crystal & space group & system & functional & remark & result & lab value \\
\hline
WPI & - & 2D sheet, under an in-plane biaxial strain of -1.5% & LDA & doubtful & density of states within about 0.2 eV of the Fermi level 0.630 states/eV per atom & - \\
lanthanum palladium antimonide LaPd2Sb2 & P4/nmm & biaxially strained by +1% in the (100) plane & rSCAN & - & density of states within about 0.2 eV of the Fermi level 0.370 states/eV per atom & - \\
fluorite-type PtAl2 & Fm-3m & biaxially strained by +2% in the (001) plane & GGA-PBEsol & - & density of states within about 0.2 eV of the Fermi level 0.402 states/eV per atom; mean Fermi velocity 9.706 10⁵ m/s; energy relative to the unstrained cell 7.039 meV/atom; mean in-plane stress, positive in tension 3.323 GPa & - \\
GaB3As4 & Imm2 & at 3 GPa & r²SCAN+rVV10 & - & density of states within about 0.2 eV of the Fermi level 0.084 states/eV per atom & - \\
PbGeSe3 & R3m & on the lattice of PbSiSe3 & rev-vdW-DF2 & - & density of states within about 0.2 eV of the Fermi level 0.319 states/eV per atom & - \\
ZrPd4AuZn2 & R-3m & at 10 GPa & LDA & - & density of states within about 0.2 eV of the Fermi level 0.545 states/eV per atom & - \\
niobium carbide NbC & P63/mmc & - & LDA & - & density of states within about 0.2 eV of the Fermi level 0.456 states/eV per atom & - \\
ordered Si0.5Sn0.5 & R-3m & - & LDA & - & density of states within about 0.2 eV of the Fermi level 0.231 states/eV per atom; mean Fermi velocity 4.501 10⁵ m/s & - \\
Ta4WC5 & R-3m & - & r²SCAN & - & density of states within about 0.2 eV of the Fermi level 0.394 states/eV per atom & - \\
niobium telluride Nb5Te4 & I4/m & - & LDA & - & density of states within about 0.2 eV of the Fermi level 0.639 states/eV per atom & - \\
AuLaH4 & Cmmm & at 4.5 GPa & GGA-PBE & - & density of states within about 0.2 eV of the Fermi level 0.091 states/eV per atom & - \\
intermetallic MnFeAuAl & F-43m & - & revPBE & doubtful & density of states within about 0.2 eV of the Fermi level 0.384 states/eV per atom; spin polarisation near the Fermi level 57.39 % & - \\
intermetallic Hf4Zr3Sn & Pmm2 & -0.5% strain applied along the [010] axis & GGA-PBEsol & - & density of states within about 0.2 eV of the Fermi level 0.903 states/eV per atom; energy relative to the unstrained cell 0.175 meV/atom; uniaxial stress, positive in tension -0.739 GPa & - \\
HfNiGe2Si2 & F222 & at 4.5 GPa & RPBE & - & density of states within about 0.2 eV of the Fermi level 0.552 states/eV per atom & - \\
Ti2PBr & P-6m2 & +1% biaxial strain in the (0001) plane & LDA & - & density of states within about 0.2 eV of the Fermi level 0.718 states/eV per atom; mean Fermi velocity 2.064 10⁵ m/s & - \\
intermetallic MnCoPt & P3m1 & - & LDA & - & density of states within about 0.2 eV of the Fermi level 1.516 states/eV per atom; mean Fermi velocity 2.301 10⁵ m/s; spin polarisation near the Fermi level -14.61 %; largest spin moment on one atom 2.921 μB & - \\
iridium platinum silicide IrPtSi2 & Pmm2 & - & WC & - & density of states within about 0.2 eV of the Fermi level 0.381 states/eV per atom; mean Fermi velocity 4.988 10⁵ m/s & - \\
MnPb & P213 & - & LDA & not the ground state & density of states within about 0.2 eV of the Fermi level 0.790 states/eV per atom; spin polarisation near the Fermi level -45.49 %; largest spin moment on one atom 4.082 μB & - \\
CsCl-type CoAl & - & - & GGA-PBEsol & - & density of states within about 0.2 eV of the Fermi level 0.400 states/eV per atom; mean Fermi velocity 2.929 10⁵ m/s; shear modulus (Hill average) 119.8 GPa; Young's modulus (Hill average) 298.5 GPa; elastic constant C11 304.5 GPa; elastic constant C12 141.1 GPa & Young's modulus 300 GPa \\
titanium tantalum vanadium silicide Ti2TaVSi4 & Pmmm & -0.75% strain applied along the [010] axis & r²SCAN & - & density of states within about 0.2 eV of the Fermi level 0.491 states/eV per atom; energy relative to the unstrained cell 0.388 meV/atom; uniaxial stress, positive in tension -1.060 GPa & - \\
L12 Pt3Sn & Pm-3m & - & GGA-PBEsol & - & density of states within about 0.2 eV of the Fermi level 0.316 states/eV per atom; mean Fermi velocity 3.072 10⁵ m/s & - \\
Sn7Ge & Cm & - & LAK & - & density of states within about 0.2 eV of the Fermi level 0.035 states/eV per atom & - \\
intermetallic CuAl & P-6m2 & - & GGA-PBEsol & - & density of states within about 0.2 eV of the Fermi level 0.239 states/eV per atom; mean Fermi velocity 8.261 10⁵ m/s; Drude plasma energy (mean over directions) 6.298 eV; Drude plasma energy (in the basal plane) 6.287 eV; Drude plasma energy (along c) 6.319 eV; resistivity times mean free path, ρλ (mean over directions) 12.60 10⁻¹⁶ Ω m² & - \\
tantalum niobium telluride Ta2NbTe6 & Cm & (100) biaxial strain, ε∥ = +1.5%, ε⊥ = 0 & PBE+D3(BJ) & - & density of states within about 0.2 eV of the Fermi level 0.397 states/eV per atom; energy relative to the unstrained cell 4.051 meV/atom; mean in-plane stress, positive in tension 1.698 GPa & - \\
intermetallic TiAl3 & I4/mmm & with the lattice vectors of VAl3 & LDA & - & density of states within about 0.2 eV of the Fermi level 0.430 states/eV per atom; mean Fermi velocity 4.534 10⁵ m/s & - \\
copper scandium selenide CuScSe2 & I41/amd & - & WC & - & density of states within about 0.2 eV of the Fermi level 0.242 states/eV per atom & - \\
ordered NbAs0.5P0.5 & Imm2 & biaxially strained by -0.75% in the (001) plane & GGA-PBE & - & density of states within about 0.2 eV of the Fermi level 0.192 states/eV per atom; energy relative to the unstrained cell 2.049 meV/atom; mean in-plane stress, positive in tension -2.503 GPa & - \\
barium mercury cadmium oxide Ba2HgCdO4 & P4/mmm & - & GGA-PBEsol & - & density of states within about 0.2 eV of the Fermi level 0.154 states/eV per atom & - \\
intermetallic CoAg2Al & P3m1 & at 15 GPa & GGA-PBEsol & - & density of states within about 0.2 eV of the Fermi level 0.582 states/eV per atom; mean Fermi velocity 4.342 10⁵ m/s; spin polarisation near the Fermi level -20.30 %; largest spin moment on one atom 0.743 μB & - \\
intermetallic RuCuAl4 & P4/mmm & biaxially strained by -0.75% in the (110) plane & GGA-PBE & - & density of states within about 0.2 eV of the Fermi level 0.342 states/eV per atom; energy relative to the unstrained cell 1.128 meV/atom; mean in-plane stress, positive in tension -1.435 GPa & - \\
HfTiTe4 & P-3m1 & - & rev-vdW-DF2 & - & density of states within about 0.2 eV of the Fermi level 0.389 states/eV per atom & - \\
rhombohedral Sb & - & strained +2.25% in shear between [0001] and [1-100] & r²SCAN & doubtful: the k-mesh, or the interpolation on it, may be too coarse & density of states within about 0.2 eV of the Fermi level 0.059 states/eV per atom & - \\